SrMg6Ag2 [P4/mmm]; sX-LDA; D(E) averaged from about 0.4 eV below to about 0.4 eV above EF: 0.395 states/eV per atom
TiCoNi4Al4 [P1], v_Ni× defect (next to 6 Al and 2 Ti), supercell of 30 atoms; HSE; D(E) averaged from about 0.4 eV below to about 0.4 eV above EF: 0.359 states/eV per atom
In4Sn5 [I4/mmm]; GGA-PBEsol (remark: doubtful); D(E) averaged from about 0.4 eV below to about 0.4 eV above EF: 0.464 states/eV per atom
Au3Cu2 [R-3m], Pt substituting for Au (next to 9 Au and 3 Cu), 1 in 21; BEEF-vdW; D(E) averaged from about 0.4 eV below to about 0.4 eV above EF: 0.311 states/eV per atom
anti-ThCr2Si2-type La2BiO2; HSE; D(E) averaged from about 0.4 eV below to about 0.4 eV above EF: 0.134 states/eV per atom
ZrPt3Se5Te3 [P3m1]; r²SCAN+rVV10; D(E) averaged from about 0.4 eV below to about 0.4 eV above EF: 0.316 states/eV per atom
LaAuSi [P63mc]; HISS; D(E) averaged from about 0.4 eV below to about 0.4 eV above EF: 0.332 states/eV per atom
ordered Mg0.5Zn0.5Ag [P4/mmm]; LDA (VWN); D(E) averaged from about 0.4 eV below to about 0.4 eV above EF: 0.254 states/eV per atom
Pd2Ge [P31m], Ag_Ge defect (site 2 of 2), on 1 of 9 sublattice sites; r²SCAN; D(E) averaged from about 0.4 eV below to about 0.4 eV above EF: 0.308 states/eV per atom
IrB (iridium monoboride) [P63/mmc]; vdW-DF3-opt1; D(E) averaged from about 0.4 eV below to about 0.4 eV above EF: 0.149 states/eV per atom
Cu2SnTe3 [Cm], Na_Sn defect, on 1 of 5 sublattice sites; HSE; D(E) averaged from about 0.4 eV below to about 0.4 eV above EF: 0.287 states/eV per atom
Ag2In [P-6m2]; EV93 (remark: doubtful); D(E) averaged from about 0.4 eV below to about 0.4 eV above EF: 0.253 states/eV per atom
GeCr2VSe6 [R3], H_i× defect, supercell of 40 atoms; r²SCAN; D(E) averaged from about 0.4 eV below to about 0.4 eV above EF: 0.320 states/eV per atom; spin polarization near EF: 32.96 %; total spin moment per cell: 29.82 μ_B
LaSnSe [I4/mmm], v_Se× defect, supercell of 30 atoms; HSE; D(E) averaged from about 0.4 eV below to about 0.4 eV above EF: 0.357 states/eV per atom
CaAuZnGa2 [Imm2], Ca_Ga× defect (4-fold site), supercell of 25 atoms; r²SCAN; D(E) averaged from about 0.4 eV below to about 0.4 eV above EF: 0.374 states/eV per atom
Cu2GeSe3 (copper germanium selenide) [P31m]; r²SCAN+SOC; D(E) averaged from about 0.4 eV below to about 0.4 eV above EF: 0.437 states/eV per atom
TiAlN [I-4m2], v_Ti× defect, supercell of 30 atoms; HSE (remark: doubtful: the average over energy may be far from the value at the Fermi level itself, and can even change the other way); D(E) averaged from about 0.4 eV below to about 0.4 eV above EF: 0.343 states/eV per atom
Co6NiCu5 [Pm], Fe_Co defect (site 3 of 6), on 1 of 12 sublattice sites; LDA; D(E) averaged from about 0.4 eV below to about 0.4 eV above EF: 1.082 states/eV per atom; spin polarization near EF: -62.34 %; total spin moment per cell: 21 μ_B; maximum spin magnetic moment on a single atom: 2.591 μ_B
SrYPb6 [Fm-3m], Sr_Pb× defect, supercell of 32 atoms; WC; D(E) averaged from about 0.4 eV below to about 0.4 eV above EF: 0.476 states/eV per atom
Cu2ZnSnO4 [Pmm2]; HSE06+D3(BJ); D(E) averaged from about 0.4 eV below to about 0.4 eV above EF: 0.002 states/eV per atom; maximum spin magnetic moment on a single atom: 0.730 μ_B
Mn3InGaAl [Pm]; BEEF-vdW; D(E) averaged from about 0.4 eV below to about 0.4 eV above EF: 0.647 states/eV per atom; spin polarization near EF: -31.80 %; maximum spin magnetic moment on a single atom: 2.901 μ_B
Zr5SnGe2 [Fmmm]; HSE; D(E) averaged from about 0.4 eV below to about 0.4 eV above EF: 0.715 states/eV per atom
Ti15In6Bi2As [Fmmm]; r²SCAN; D(E) averaged from about 0.4 eV below to about 0.4 eV above EF: 0.823 states/eV per atom; energy relative to the composition-weighted average of Ti5In2Bi and Ti5In2As in their I4/mmm forms: 6.127 meV per atom
YB2C [Pbam], N_B defect (next to 1 B and 2 C), on 1 of 16 sublattice sites; r²SCAN; D(E) averaged from about 0.4 eV below to about 0.4 eV above EF: 0.207 states/eV per atom
C38-type manganese aluminum germanide, Cr_Mn defect, on 1 of 8 sublattice sites; GGA-PBEsol; D(E) averaged from about 0.4 eV below to about 0.4 eV above EF: 0.475 states/eV per atom; spin polarization near EF: -27.90 %; total spin moment per cell: 15.22 μ_B; maximum spin magnetic moment on a single atom: 1.969 μ_B
Cr2Ti2NbN5 [I4mm], v_N× defect (next to 1 Cr, 4 Nb and 1 Ti), supercell of 50 atoms; r²SCAN (remark: not the ground state); D(E) averaged from about 0.4 eV below to about 0.4 eV above EF: 0.334 states/eV per atom; spin polarization near EF: -3.38 %; maximum spin magnetic moment on a single atom: 2.544 μ_B
Li2UN2 [P-3m1], C substituting for N, 1 in 18; PBEsol+SOC (remark: doubtful); D(E) averaged from about 0.4 eV below to about 0.4 eV above EF: 0.818 states/eV per atom; total spin moment per cell: 10.24 μ_B; maximum spin magnetic moment on a single atom: 1.142 μ_B; largest single-atom μ_orb (magnitude): 1.377 μ_B
RhPd3 [Pm-3m], neutral Pd-on-Rh antisite, 32-atom cell; r²SCAN; D(E) averaged from about 0.4 eV below to about 0.4 eV above EF: 1.598 states/eV per atom
corundum-type titanium sesquioxide, Cu_Ti defect, on 1 of 16 sublattice sites; r²SCAN+D3(BJ); D(E) averaged from about 0.4 eV below to about 0.4 eV above EF: 0.410 states/eV per atom
Hf3ZrSe7Te [P3m1]; HSEsol; D(E) averaged from about 0.4 eV below to about 0.4 eV above EF: 0.127 states/eV per atom
Sn2Si4C3Ge3 [Pm], v_Si× defect (site 3 of 4), supercell of 24 atoms; HSE; D(E) averaged from about 0.4 eV below to about 0.4 eV above EF: 0.190 states/eV per atom
MoReS4 [Pc]; TM; D(E) averaged from about 0.4 eV below to about 0.4 eV above EF: 0.484 states/eV per atom